With DFT-r2SCAN, we obtain for YAP (YAlO3) a density ρ of 5.35 g/cm^3, a formation energy ΔEcp relative to the most competing phases of -2 meV per atom and a cohesive energy of 6.89 eV per atom. When it is measured, the density is 5.35 g/cm³ (orthorhombic perovskite). With DFT-r2SCAN, we obtain for Zr3GeO8 [I-42m] a density ρ of 5.97 g/cm^3, a formation energy ΔEcp relative to the most competing phases of 2 meV per atom and a cohesive energy of 6.91 eV per atom. With DFT-r2SCAN, we obtain for LaPtSb [P63mc] a density ρ of 9.87 g/cm^3, a formation energy ΔEcp relative to the most competing phases of -98 meV per atom and a density of states at the Fermi energy of 0.21 per eV per atom. Calculations on AgI3 [C2] with r2SCAN+rVV10 yield a density ρ of 5.48 g/cm^3 and a cohesive energy of 2.00 eV per atom. With r2SCAN+rVV10, we obtain for Cs4BaI6 [C2/m] a density ρ of 3.70 g/cm^3, a formation energy ΔEcp relative to the most competing phases of 73 meV per atom and a cohesive energy of 3.09 eV per atom. Calculations on KICl2 [P4/mmm] with r2SCAN+rVV10 yield a density ρ of 2.86 g/cm^3, a formation energy ΔEcp relative to the most competing phases of 58 meV per atom and a cohesive energy of 2.50 eV per atom. Calculations on NaPtSi3 [I4mm] with DFT-r2SCAN yield a density ρ of 5.85 g/cm^3, a formation energy ΔEcp relative to the most competing phases of 69 meV per atom, a cohesive energy of 4.47 eV per atom and a density of states at the Fermi energy of 0.39 per eV per atom. Calculations on HgPSeS2 [P-1] with rev-vdW-DF2 yield a density ρ of 5.06 g/cm^3 and a formation energy ΔEcp relative to the most competing phases of 2 meV per atom. Calculations on Sc2TcH2 [I4/mmm] with DFT-r2SCAN yield a density ρ of 5.10 g/cm^3, a cohesive energy of 4.18 eV per atom and a density of states at the Fermi energy of 0.517 per eV per atom. With r2SCAN+rVV10, we obtain for β-brass (CuZn) [Pm-3m] a density ρ of 8.72 g/cm^3, a formation energy ΔEcp relative to the most competing phases of 1 meV per atom, a cohesive energy of 3.02 eV per atom and a density of states at the Fermi energy of 0.23 per eV per atom. When it is measured, the density is 8.32 g/cm³ (zhanghengite, calculated from X-ray cell). Calculations on ZrF3 [P63/mcm] with rev-vdW-DF2 yield a density ρ of 4.02 g/cm^3, a formation energy ΔEcp relative to the most competing phases of 334 meV per atom and a density of states at the Fermi energy of 0.40 per eV per atom. Experimentally, ZrF3 (phase not stated) has a density of 4.26 g/cm³. Calculations on Th2Tc3Al [Cmcm] with DFT-r2SCAN yield a density ρ of 11.13 g/cm^3, a cohesive energy of 5.98 eV per atom and a density of states at the Fermi energy of 0.983 per eV per atom. Calculations on ScTiN2 [Fd-3m] with DFT-r2SCAN yield a density ρ of 4.87 g/cm^3, a formation energy ΔEcp relative to the most competing phases of -2 meV per atom, a cohesive energy of 6.64 eV per atom and a density of states at the Fermi energy of 0.30 per eV per atom. With r2SCAN+rVV10, we obtain for Li3(OH)2I [Pmmn] a density ρ of 2.64 g/cm^3, a formation energy ΔEcp relative to the most competing phases of 20 meV per atom and a cohesive energy of 3.68 eV per atom. With DFT-r2SCAN, we obtain for SrPd9Sb2P3 [P4mm] a density ρ of 8.94 g/cm^3, a formation energy ΔEcp relative to the most competing phases of 53 meV per atom, a cohesive energy of 4.17 eV per atom and a density of states at the Fermi energy of 0.55 per eV per atom. With DFT-r2SCAN, we obtain for GdFe3B2 [P6/mmm] a density ρ of 8.26 g/cm^3, a cohesive energy of 5.27 eV per atom and a density of states at the Fermi energy of 0.49 per eV per atom.